Pca2₁ ZrO2 with 3.12% Ga on cation sites and 1.56% F on anion sites, stress-free, one quasi-random Zr31GaO63F cell by HSE06 hybrid DFT (remark: not checked against measurements) -> Hill-averaged bulk modulus 200 GPa, shear modulus (Voigt–Reuss–Hill average) 103 GPa
polar orthorhombic (Pca21) ZrO2 with Al on 6.25% of the cation sites and Ta on 6.25% of the cation sites, stress-free, one quasi-random Zr28Al2Ta2O64 cell by HSE06 hybrid DFT (remark: not checked against measurements) -> Hill-averaged bulk modulus 175 GPa, shear modulus (Voigt–Reuss–Hill average) 94 GPa
polar Pca2₁ phase of HfO2 with 6.25 cat.% Pr and compensating vacancies on 1.56% of O sites, stress-free, one quasi-random Hf30Pr2O63 cell by r2SCAN meta-GGA (remark: not checked against measurements) -> Hill-averaged bulk modulus 204 GPa, shear modulus (Voigt–Reuss–Hill average) 105 GPa
monoclinic (P21/c) ZrO2 with Ga on 3.12% of the cation sites and Nb on 3.12% of the cation sites, stress-free, one quasi-random Zr30GaNbO64 cell by r2SCAN+rVV10 (remark: not checked against measurements) -> Hill-averaged bulk modulus 169 GPa, shear modulus (Voigt–Reuss–Hill average) 89 GPa
HfO2 (polar orthorhombic, Pca2_1) co-doped with Al on 12.5% and Ge on 6.25% of cation sites, with charge-compensating vacancies on 3.12% of the O sublattice, stress-free, one quasi-random Hf26Al4Ge2O62 cell by r2SCAN+rVV10 (remark: not checked against measurements; the polar phase is strongly distorted; uncertain, as one strain is very soft) -> Hill-averaged bulk modulus 159 GPa, shear modulus (Voigt–Reuss–Hill average) 53 GPa
polar orthorhombic (Pca21) ZrO2 with Al on 3.12% of the cation sites, Ga on 3.12% of the cation sites and compensating vacancies on 1.56% of the O sites, stress-free, one quasi-random Zr30AlGaO63 cell by r2SCAN+rVV10 (remark: not checked against measurements) -> Hill-averaged bulk modulus 195 GPa, shear modulus (Voigt–Reuss–Hill average) 85 GPa
ZrO2 (polar orthorhombic, Pca2_1) co-doped with Gd on 6.25% and Ga on 6.25% of cation sites, with charge-compensating vacancies on 3.12% of the O sublattice, stress-free, one quasi-random Zr28Gd2Ga2O62 cell by DFT (PBEsol) (remark: not checked against measurements; uncertain, as one strain is very soft) -> Hill-averaged bulk modulus 181 GPa, shear modulus (Voigt–Reuss–Hill average) 74 GPa
tetragonal (P42/nmc) Hf0.25Zr0.75O2 with uncompensated vacancies on 6.25% of the O sites, stress-free, one quasi-random Zr24Hf8O60 cell by r2SCAN+rVV10 (remark: not checked against measurements) -> Hill-averaged bulk modulus 195 GPa, shear modulus (Voigt–Reuss–Hill average) 69 GPa
Pca2₁ ZrO2 with 12.5% La on cation sites and 6.25% F on anion sites, stress-free, one quasi-random Zr28La4O60F4 cell by r2SCAN meta-GGA (remark: not checked against measurements) -> Hill-averaged bulk modulus 180 GPa, shear modulus (Voigt–Reuss–Hill average) 87 GPa
Hf0.5Zr0.5O2 (polar orthorhombic, Pca2_1) co-doped with La on 3.12% and Al on 3.12% of cation sites, with charge-compensating vacancies on 1.56% of the O sublattice, stress-free, one quasi-random Hf15Zr15LaAlO63 cell by HSE06 hybrid DFT (remark: not checked against measurements) -> Hill-averaged bulk modulus 196 GPa, shear modulus (Voigt–Reuss–Hill average) 105 GPa
Ge-doped, O-deficient polar orthorhombic Pca2_1 Hf0.5Zr0.5O2 with Ge on 3.12% of cation sites and uncompensated vacancies on 3.12% of O sites, stress-free, one quasi-random Zr16Hf15GeO62 cell by DFT-LDA (remark: not checked against measurements) -> Hill-averaged bulk modulus 210 GPa, shear modulus (Voigt–Reuss–Hill average) 104 GPa
Cr-substituted m-phase HfO2 (P21/c) with a Cr cation fraction of 6.25% and a compensating O-vacancy fraction of 1.56%, stress-free, one quasi-random Hf30Cr2O63 cell by r2SCAN+rVV10 (remark: not checked against measurements) -> Hill-averaged bulk modulus 205 GPa, shear modulus (Voigt–Reuss–Hill average) 99 GPa